Relaxed structures from a DFT study of F on O's site next to Ti on Zr's site in ZrO2 (P21/c)

They can include metastable forms and reference structures, such as a clean host or a free molecule. Learned potentials proposed many of the starting structures, and made any amorphous part.

A periodic cell (FO95TiZr47, charge +1), relaxed in r2SCAN:
144
Lattice="-4.2817 -10.4501 -5.2588 4.2817 -10.4501 5.2588 -11.1779 5.2251 5.2588" pbc="T T T"
Zr -3.392 -10.232 -3.735
O -4.959 -9.112 -2.757
O -4.477 -11.804 -2.512
O -4.48 -6.572 -2.516
O -2.64 -14.812 -1.811
O -7.78 -9.588 -1.827
O -2.634 -9.566 -1.822
O -2.696 -4.211 -1.788
Zr -6.05 -10.666 -1.529
Zr -6.075 -5.466 -1.542
Zr -3.807 -13.28 -1.089
Zr -8.973 -8.071 -1.107
Zr -3.821 -8.056 -1.106
O -2.081 -17.429 -0.828
O -7.236 -12.18 -0.818
O -2.085 -12.186 -0.804
O -7.247 -6.979 -0.819
O -12.422 -6.94 -0.801
O -2.113 -6.922 -0.799
O -5.348 -3.922 -0.202
O -0.22 -19.613 -0.128
O -5.388 -14.414 -0.118
O -0.246 -14.401 -0.11
O -10.558 -9.179 -0.115
O -5.383 -9.182 -0.121
O -0.245 -9.175 -0.117
O -10.555 -3.949 -0.108
O -0.272 -3.939 -0.12
O -4.906 -11.719 0.123
O -10.078 -6.495 0.118
O -4.93 -6.475 0.112
O -3.093 -3.451 0.69
O -3.066 -13.937 0.825
O -8.214 -8.73 0.804
O -3.058 -8.709 0.813
O -13.374 -3.482 0.825
O -8.199 -3.511 0.799
Zr -1.338 -18.068 1.097
Zr -1.33 -12.855 1.12
Zr -6.485 -12.839 1.102
Zr -11.649 -7.614 1.107
Zr -6.489 -7.621 1.103
Zr -1.331 -7.627 1.106
Zr -11.654 -2.377 1.123
Zr -6.484 -2.379 1.093
Zr -1.346 -2.44 1.142
Zr -4.263 -15.457 1.525
Zr 0.88 -15.437 1.521
Zr -9.405 -10.229 1.525
Zr -4.231 -10.233 1.537
Zr 0.912 -10.249 1.535
Zr -9.406 -5.001 1.525
Zr -4.228 -4.993 1.495
Zr 0.906 -5.011 1.527
Zr -4.249 0.201 1.514
O -2.526 -16.553 1.805
O -7.687 -11.345 1.828
O -2.479 -11.319 1.823
O -12.854 -6.106 1.818
O -7.687 -6.118 1.817
O -2.514 -6.089 1.806
O -7.686 -0.886 1.823
O -2.512 -0.892 1.779
O -0.693 -14.356 2.533
O -5.835 -14.331 2.514
O -10.987 -9.109 2.515
O -5.816 -9.112 2.509
O -0.649 -9.14 2.518
O -10.982 -3.875 2.516
O -5.811 -3.889 2.47
O -0.683 -3.879 2.509
O -5.83 1.335 2.513
O -5.354 -17.024 2.749
O -10.508 -11.807 2.739
O -5.34 -6.569 2.736
O -0.203 -6.582 2.747
O -5.352 -1.344 2.742
O -0.161 -11.926 2.821
O -5.345 -11.793 2.75
O -10.519 -6.566 2.752
O -10.53 -1.331 2.763
O -8.652 -14.782 3.432
O -3.51 -14.807 3.441
O -8.648 -9.562 3.433
O -3.479 -9.581 3.448
O -8.646 -4.337 3.434
O -3.47 -4.312 3.391
O -8.661 0.882 3.446
O 1.66 -9.615 3.473
Zr -6.926 -15.892 3.737
Zr -12.08 -10.672 3.73
Zr -6.919 -10.665 3.731
Zr -1.742 -10.708 3.75
Zr -1.772 -5.454 3.735
Zr -12.087 -5.444 3.739
Zr -6.918 -5.449 3.718
Zr -12.095 -0.206 3.747
Zr -6.926 -0.219 3.733
Ti 0.35 -13.415 4.117
Zr -4.676 -8.066 4.146
Zr -4.68 -2.83 4.14
Zr -9.819 -13.263 4.161
Zr -4.694 -13.288 4.161
Zr -9.839 -8.057 4.155
Zr 0.466 -8.066 4.164
Zr -9.846 -2.838 4.154
Zr -9.844 2.392 4.15
F 2.09 -12.196 4.384
O -2.962 -6.951 4.446
O -8.121 -12.158 4.476
O -2.971 -12.182 4.452
O -8.122 -6.945 4.452
O -8.125 -1.731 4.454
O -6.261 -9.179 5.139
O -1.107 -9.198 5.147
O -6.256 -3.952 5.125
O -11.07 3.956 5.341
O -0.612 -11.75 5.367
O -10.94 -11.701 5.374
O -5.79 -11.719 5.389
O -10.94 -6.491 5.399
O -5.783 -6.493 5.367
O -0.627 -6.508 5.376
O -10.948 -1.257 5.373
O -5.786 -1.267 5.368
O -3.922 -3.503 6.046
O -9.083 -8.725 6.061
O -3.935 -8.717 6.073
O 1.22 -8.717 6.073
O -9.09 -3.51 6.08
O -9.116 1.748 6.074
Zr -7.361 -2.389 6.346
Zr -7.356 -7.621 6.351
Zr -2.204 -7.628 6.366
Zr -5.125 -10.227 6.786
Zr -5.1 -5.011 6.765
O -8.581 -11.301 7.12
O -8.545 -6.122 7.106
O -3.393 -6.108 7.077
O -8.55 -0.876 7.067
O -6.712 -9.102 7.775
O -6.71 -3.9 7.769
O -6.208 -6.566 8
Zr -7.741 -5.367 8.94

A periodic cell (FO95TiZr47, net moment 1 μB), relaxed in r2SCAN:
144
Lattice="-4.2817 -10.4501 -5.2588 4.2817 -10.4501 5.2588 -11.1779 5.2251 5.2588" pbc="T T T"
Zr -3.391 -10.232 -3.735
O -4.96 -9.112 -2.756
O -4.478 -11.807 -2.512
O -4.481 -6.576 -2.512
O -2.637 -14.811 -1.806
O -7.782 -9.59 -1.822
O -2.642 -9.585 -1.818
O -2.653 -4.308 -1.822
Zr -6.051 -10.668 -1.532
Zr -6.045 -5.432 -1.522
Zr -3.803 -13.281 -1.083
Zr -8.962 -8.062 -1.107
Zr -3.82 -8.057 -1.105
O -2.081 -17.425 -0.828
O -7.233 -12.188 -0.828
O -2.083 -12.19 -0.806
O -7.236 -6.971 -0.82
O -2.091 -6.968 -0.816
O -12.415 -6.948 -0.808
O -0.224 -19.613 -0.123
O -5.391 -14.413 -0.116
O -0.242 -14.397 -0.11
O -10.551 -9.178 -0.118
O -5.39 -9.186 -0.122
O -0.246 -9.185 -0.113
O -10.557 -3.955 -0.111
O -5.428 -3.963 -0.099
O -0.267 -3.936 -0.114
O -4.91 -11.719 0.119
O -10.073 -6.494 0.115
O -4.908 -6.495 0.113
O -3.096 -3.442 0.748
O -3.071 -13.931 0.831
O -8.216 -8.717 0.81
O -3.063 -8.71 0.818
O -13.373 -3.484 0.826
O -8.228 -3.485 0.82
Zr -1.339 -18.056 1.105
Zr -1.319 -12.852 1.131
Zr -6.483 -12.84 1.101
Zr -11.646 -7.616 1.102
Zr -6.485 -7.615 1.099
Zr -1.334 -7.62 1.105
Zr -11.642 -2.383 1.12
Zr -6.475 -2.396 1.089
Zr -1.343 -2.443 1.144
Zr -4.254 -15.457 1.531
Zr 0.892 -10.259 1.54
Zr -9.405 -10.229 1.522
Zr -4.237 -10.232 1.535
Zr -9.406 -5 1.529
Zr -4.247 -4.985 1.499
Zr 0.903 -5.014 1.526
Zr -4.252 0.205 1.509
Zr 0.895 -15.425 1.551
O -2.524 -16.545 1.808
O -7.681 -11.334 1.814
O -2.513 -11.33 1.819
O -12.849 -6.107 1.812
O -7.68 -6.102 1.813
O -2.511 -6.08 1.797
O -7.68 -0.876 1.821
O -2.506 -0.877 1.768
O -5.837 -14.331 2.514
O -0.703 -14.346 2.529
O -10.986 -9.109 2.513
O -5.823 -9.108 2.509
O -0.656 -9.115 2.519
O -10.987 -3.88 2.519
O -5.825 -3.881 2.517
O -0.681 -3.879 2.515
O -5.827 1.338 2.511
O -5.355 -17.024 2.748
O -10.505 -11.802 2.74
O -5.351 -11.795 2.747
O -10.515 -6.57 2.743
O -5.344 -6.568 2.738
O -5.345 -1.344 2.741
O -0.176 -11.837 2.751
O -0.199 -6.571 2.751
O -10.515 -1.338 2.752
O -8.659 -14.792 3.439
O -8.652 -9.572 3.435
O -3.487 -9.581 3.447
O -8.657 -4.346 3.448
O -3.485 -4.329 3.416
O -3.517 -14.814 3.454
O 1.656 -9.615 3.481
O -8.656 0.88 3.451
Zr -6.925 -15.892 3.736
Zr -12.074 -10.668 3.739
Zr -6.92 -10.665 3.729
Zr -1.74 -10.713 3.736
Zr -1.777 -5.451 3.734
Zr -12.086 -5.448 3.736
Zr -6.92 -5.443 3.725
Zr -12.132 -0.193 3.727
Zr -6.924 -0.221 3.726
Zr -4.678 -8.068 4.146
Zr -4.687 -2.831 4.148
Ti 0.361 -13.355 4.174
Zr -9.823 -13.258 4.168
Zr -4.691 -13.286 4.162
Zr -9.84 -8.057 4.154
Zr 0.465 -8.061 4.163
Zr -9.855 -2.83 4.16
Zr -9.847 2.389 4.152
O -2.971 -12.189 4.446
F 2.142 -12.199 4.38
O -8.113 -6.954 4.442
O -2.959 -6.959 4.44
O -8.11 -12.176 4.455
O -8.121 -1.735 4.451
O -6.261 -9.181 5.138
O -1.108 -9.191 5.142
O -6.263 -3.954 5.146
O -11.049 3.96 5.346
O -10.94 -11.705 5.376
O -5.788 -11.717 5.381
O -0.628 -11.731 5.369
O -10.931 -6.494 5.376
O -5.78 -6.491 5.369
O -0.629 -6.503 5.377
O -10.946 -1.259 5.381
O -5.786 -1.267 5.368
O -9.079 -8.711 6.056
O -3.938 -8.711 6.075
O 1.214 -8.705 6.079
O -9.097 -3.493 6.092
O -3.928 -3.493 6.06
O -9.111 1.747 6.075
Zr -7.371 -2.389 6.349
Zr -7.356 -7.619 6.352
Zr -2.203 -7.629 6.362
Zr -5.123 -10.235 6.79
Zr -5.104 -5.009 6.773
O -8.56 -11.315 7.078
O -8.537 -6.106 7.096
O -3.39 -6.101 7.07
O -8.546 -0.866 7.069
O -6.699 -9.096 7.772
O -6.71 -3.892 7.778
O -6.207 -6.562 8.002
Zr -7.739 -5.363 8.945

A periodic cell (FO95TiZr47, charge -1, net moment 2 μB), relaxed in r2SCAN:
144
Lattice="-4.2817 -10.4501 -5.2588 4.2817 -10.4501 5.2588 -11.1779 5.2251 5.2588" pbc="T T T"
Zr -3.395 -10.237 -3.737
O -4.961 -9.114 -2.756
O -4.481 -11.81 -2.513
O -4.477 -6.583 -2.513
O -2.632 -14.805 -1.807
O -7.782 -9.59 -1.819
O -2.644 -9.595 -1.819
O -2.636 -4.363 -1.825
Zr -6.052 -10.669 -1.536
Zr -6.023 -5.413 -1.514
Zr -3.805 -13.283 -1.083
Zr -8.952 -8.056 -1.107
Zr -3.818 -8.058 -1.106
O -2.079 -17.419 -0.827
O -7.233 -12.193 -0.832
O -2.085 -12.188 -0.804
O -12.413 -6.951 -0.812
O -7.231 -6.971 -0.816
O -2.078 -6.994 -0.82
O -0.229 -19.615 -0.121
O -5.396 -14.41 -0.116
O -0.231 -14.39 -0.121
O -10.547 -9.176 -0.12
O -5.393 -9.188 -0.123
O -0.245 -9.193 -0.111
O -10.563 -3.96 -0.113
O -0.262 -3.939 -0.112
O -5.514 -3.981 -0.043
O -4.914 -11.72 0.116
O -10.071 -6.492 0.113
O -4.892 -6.506 0.116
O -3.074 -13.935 0.824
O -8.218 -8.711 0.815
O -3.061 -8.721 0.816
O -13.376 -3.489 0.825
O -8.252 -3.464 0.839
O -3.08 -3.47 0.791
Zr -1.339 -18.048 1.11
Zr -1.313 -12.851 1.131
Zr -6.483 -12.842 1.101
Zr -11.643 -7.617 1.097
Zr -6.481 -7.608 1.096
Zr -1.336 -7.617 1.107
Zr -1.357 -2.454 1.14
Zr -11.638 -2.388 1.118
Zr -6.467 -2.397 1.086
Zr -4.249 -15.455 1.537
Zr 0.88 -10.264 1.539
Zr -9.404 -10.228 1.519
Zr -4.241 -10.233 1.535
Zr -9.404 -4.996 1.529
Zr -4.25 -4.977 1.502
Zr 0.902 -5.013 1.527
Zr -4.258 0.21 1.504
Zr 0.904 -15.41 1.57
O -2.538 -16.559 1.813
O -2.542 -11.351 1.826
O -7.679 -11.328 1.806
O -12.848 -6.11 1.808
O -7.678 -6.094 1.812
O -2.514 -6.094 1.808
O -7.682 -0.867 1.828
O -2.507 -0.873 1.764
O -0.759 -14.381 2.492
O -5.845 -14.331 2.513
O -10.983 -9.108 2.508
O -5.829 -9.11 2.508
O -0.661 -9.095 2.52
O -10.991 -3.885 2.521
O -5.83 -3.875 2.545
O -0.68 -3.882 2.52
O -5.828 1.34 2.51
O -5.358 -17.026 2.748
O -10.503 -11.799 2.742
O -5.357 -11.797 2.747
O -0.188 -11.775 2.702
O -10.514 -6.573 2.735
O -5.349 -6.573 2.741
O -10.502 -1.348 2.748
O -5.343 -1.343 2.745
O -0.191 -6.561 2.755
O -8.664 -14.797 3.444
O -8.654 -9.579 3.435
O -3.491 -9.577 3.444
O -3.496 -4.344 3.439
O -3.527 -14.812 3.458
O 1.653 -9.613 3.483
O -8.663 -4.353 3.458
O -8.658 0.88 3.457
Zr -6.925 -15.892 3.734
Zr -12.069 -10.664 3.743
Zr -6.921 -10.666 3.729
Zr -1.736 -10.72 3.731
Zr -12.084 -5.45 3.732
Zr -1.779 -5.452 3.737
Zr -6.917 -5.439 3.728
Zr -12.137 -0.196 3.719
Zr -6.924 -0.221 3.724
Zr -4.679 -8.07 4.145
Ti 0.318 -13.351 4.169
Zr -9.828 -13.257 4.172
Zr -4.689 -13.285 4.167
Zr -9.836 -8.055 4.15
Zr 0.464 -8.058 4.162
Zr -9.855 -2.831 4.164
Zr -4.691 -2.831 4.153
Zr -9.852 2.389 4.155
O -8.107 -12.186 4.444
F 2.166 -12.203 4.37
O -8.106 -6.959 4.436
O -2.96 -6.962 4.444
O -2.988 -12.181 4.459
O -8.118 -1.738 4.45
O -6.26 -9.179 5.135
O -1.11 -9.175 5.139
O -6.267 -3.954 5.158
O -11.039 3.961 5.346
O -10.938 -11.703 5.377
O -5.795 -11.711 5.378
O -0.64 -11.7 5.372
O -10.922 -6.497 5.357
O -5.778 -6.487 5.371
O -0.631 -6.497 5.377
O -10.94 -1.264 5.388
O -5.786 -1.265 5.369
O -9.068 -8.707 6.051
O -3.94 -8.708 6.079
O 1.214 -8.704 6.077
O -9.099 -3.48 6.097
O -3.934 -3.484 6.07
O -9.107 1.748 6.076
Zr -7.355 -7.615 6.352
Zr -2.203 -7.629 6.361
Zr -7.376 -2.388 6.353
Zr -5.123 -10.238 6.793
Zr -5.108 -5.007 6.778
O -8.548 -11.328 7.062
O -8.531 -6.094 7.086
O -3.391 -6.096 7.067
O -8.541 -0.858 7.069
O -6.695 -9.093 7.77
O -6.711 -3.887 7.784
O -6.206 -6.56 8.003
Zr -7.745 -5.366 8.949
